First-principles data

compound  symmetry  method  result
VGe  Cmcm, No. 63  r²SCAN  V-3d N(EF) per eV per V atom 0.66; Ge-4s N(EF) per eV per Ge atom 0.013; Ge-4p N(EF) per eV per Ge atom 0.14
TiCr3Al2C2  P3m1, No. 156  r²SCAN  Ti-3d N(EF) per eV per Ti atom 0.43; Cr-3d N(EF) per eV per Cr atom 0.72; Al-3p N(EF) per eV per Al atom 0.080; C-2p N(EF) per eV per C atom 0.063
RhPd6Ag  P4/mmm, No. 123  r²SCAN  Rh-4d N(EF) per eV per Rh atom 1.37; Pd-4d N(EF) per eV per Pd atom 0.91; Ag-4d N(EF) per eV per Ag atom 0.12
LaRhAl  Pnma, No. 62  r²SCAN  La-5d N(EF) per eV per La atom 0.69; La-4f N(EF) per eV per La atom 0.080; Rh-4d N(EF) per eV per Rh atom 0.33; Al-3p N(EF) per eV per Al atom 0.50
Ba5Ag6  Cmmm  r²SCAN  Ba-5d N(EF) per eV per Ba atom 0.83; Ag-4d N(EF) per eV per Ag atom 0.024
Sc4Co2Ir  R-3m, No. 166  r²SCAN  Sc-3d N(EF) per eV per Sc atom 0.34; Co-3d N(EF) per eV per Co atom 0.23; Ir-5d N(EF) per eV per Ir atom 0.063
Mg3Ru2IrSn3  P-62m, No. 189  r²SCAN  Ru-4d N(EF) per eV per Ru atom 0.83; Ir-5d N(EF) per eV per Ir atom 0.30; Sn-5s N(EF) per eV per Sn atom 0.056; Sn-5p N(EF) per eV per Sn atom 0.41
La3PtIn  P2_1/m, No. 11  r²SCAN  La-5d N(EF) per eV per La atom 1.24; La-4f N(EF) per eV per La atom 0.13; Pt-5d N(EF) per eV per Pt atom 0.11; In-5s N(EF) per eV per In atom 0.034; In-5p N(EF) per eV per In atom 0.38
Am2O2Cl  P-3m1, No. 164  r²SCAN  Am-6d N(EF) per eV per Am atom 0.15; Am-5f N(EF) per eV per Am atom 2.47; O-2p N(EF) per eV per O atom 0.17; Cl-3p N(EF) per eV per Cl atom 0.057
Au4InGe  C2/m, No. 12  r²SCAN  Au-5d N(EF) per eV per Au atom 0.080; In-5s N(EF) per eV per In atom 0.091; In-5p N(EF) per eV per In atom 0.36; Ge-4s N(EF) per eV per Ge atom 0.079; Ge-4p N(EF) per eV per Ge atom 0.42
Y2Mg3Ga4  Cmce, No. 64  r²SCAN  Y-4d N(EF) per eV per Y atom 0.92; Ga-4s N(EF) per eV per Ga atom 0.043; Ga-4p N(EF) per eV per Ga atom 0.35
Y6Ru5Cu  Cmmm  r²SCAN  Y-4d N(EF) per eV per Y atom 0.39; Ru-4d N(EF) per eV per Ru atom 0.46; Cu-3d N(EF) per eV per Cu atom 0.11